Simulation summary

crystal	symmetry	method	ε$_{inf}$	refraction index	double refraction	optical reflectivity at photon energies below E$_g$	electronic part of the polarisability (α$_{el}$) [Å³ per formula unit]
MoYO$_4$	C2/c	hybrid DFT (HSE06)	4.66	2.16	0.169	0.135	9.59